First-principles data

## FrLuS2 [#194]
PBEsol results
min. optical phonon freq. at Γ (imag. as negative): 35.40 cm⁻¹
average high-frequency dielectric constant: 5.651
static refractive index n(0) averaged over directions: 2.377
birefringence (ne − no): -0.083

## CaMgIn2 [#225]
LDA results
G_Hill: 21.21 GPa
E_Hill: 55.22 GPa
single-crystal elastic constant C11: 65.34 GPa
single-crystal elastic constant C12: 36.97 GPa
single-crystal elastic constant C44: 27.78 GPa
VRH Poisson's ratio: 0.302